Calculated properties

Al-doped rutile TiO2 with 2 Al replacing Ti and 1 O vacancy per 16 formula units (single quasi-random supercell, zero stress) was studied in DFT-PBEsol (remark: not checked against measurements), where its energy relative to 0.875 rutile TiO2 + 0.063 corundum Al2O3 equals 93.0 meV per formula unit.